[DFT (r2SCAN)] CaRh (Pm3̄m): calculated band gap = 0.0 eV